First-principles data

| Crystal | Symmetry | System | Functional | Result |
|---|---|---|---|---|
| ordered NaTa$_{0.5}$Nb$_{0.5}$Te$_2$ | P$\bar{6}$m2 | - | r2SCAN+rVV10 | valence-band separation E$_{v1}$ − E$_{v2}$ 0.16 eV |
| Li2US3 | C2/m | - | r2SCAN meta-GGA | second-order elastic constant C$_{44}$ 19.6 GPa; second-order elastic constant C$_{55}$ 20.3 GPa; second-order elastic constant C$_{66}$ 27.3 GPa; second-order elastic constant C$_{15}$ 5.6 GPa; second-order elastic constant C$_{25}$ -4.5 GPa; second-order elastic constant C$_{35}$ 0.6 GPa |
| Sr$_2$In$_2$Bi$_3$ | C2/m | - | r2SCAN+rVV10 | theoretical density 7.10 g/cm³ |
| Pt4Cu3Ge | I4/mmm | - | r2SCAN meta-GGA | Ge 4p orbital occupancy per atom 2.8; Ge 4p-band center vs. E$_F$ (occupied states) -5.43 eV |
| BaRuSbO6 | P312 | - | r2SCAN meta-GGA | ΔH$_f$ -1.8 eV atom⁻¹ |
| MgFe$_6$As$_4$ | P$\bar{6}$m2 | - | r2SCAN meta-GGA | second-order elastic constant C$_{11}$ 172 GPa; second-order elastic constant C$_{12}$ 76.3 GPa; second-order elastic constant C$_{13}$ 62.5 GPa; second-order elastic constant C$_{33}$ 146 GPa; second-order elastic constant C$_{44}$ 40.0 GPa |
| WMnO3F2 | Cmcm | - | r2SCAN+U | mean Bader charge on manganese atoms 1.67 e; mean Bader charge on tungsten atoms 3.22 e; mean Bader charge on oxygen atoms -1.10 e; mean Bader charge on fluorine atoms -0.80 e |
| Mg$_3$Ir$_3$Si$_8$ | F$\bar{4}$3m | 193Ir Mössbauer spectroscopy | r2SCAN meta-GGA | Ir Mössbauer shift δ (w.r.t. Ir metal) 0.65 mm/s |
| RbCrVI$_6$ | P312 | - | r2SCAN+U+rVV10 | V$_{zz}$(Rb) -2.83 ×10²¹ V/m²; Rb quadrupolar asymmetry parameter η$_Q$ 0.00; abs(C$_Q$) for Rb 9.15 MHz; max. NQR freq. (Rb) 4.58 MHz; V$_{zz}$(Cr) 0.23 ×10²¹ V/m²; Cr quadrupolar asymmetry parameter η$_Q$ 0.00 |
| Ni$_5$CuSi$_3$ | P6$_3$/mcm | - | r2SCAN meta-GGA | Ni 3d partial density of states at the Fermi level per eV per Ni atom 0.46; Cu 3d partial density of states at the Fermi level per eV per Cu atom 0.084; Si 3p partial density of states at the Fermi level per eV per Si atom 0.24 |
| C6N4S2Cl2 | P21/c | - | HSE06 hybrid DFT | calculated E$_g$ 1.7 eV |
| Mn2HfF8 | C2/m | - | HSE06 hybrid DFT | largest sphere-integrated Mn moment magnitude 4.26 Bohr magnetons |
| ZrVCo$_2$ | Pnma | - | r2SCAN meta-GGA | N(E$_F$) 0.70 per eV per atom |
| Ta2Nb5 | C2/m | - | r2SCAN meta-GGA | d$_{NN}$(Nb–Nb) 2.79 Å; shortest Ta–Nb bond length 2.85 Å |
| Ta$_2$Nb$_5$W | I4/mmm | - | r2SCAN meta-GGA | d$_{NN}$(Nb–Nb) 2.82 Å; shortest Nb–W bond length 2.82 Å; shortest Ta–Nb bond length 2.86 Å |
| half-Heusler TiPtGe | F-43m | - | r2SCAN meta-GGA | Ti 3d orbital occupancy per atom 2.8; normalized first moment of the occupied Ti 3d projected density of states about the VBM -1.91 eV; Pt 5d orbital occupancy per atom 8.8; normalized first moment of the occupied Pt 5d projected density of states about the VBM -4.22 eV; Ge 4s orbital occupancy per atom 1.5; normalized first moment of the occupied Ge 4s projected density of states about the VBM -8.77 eV |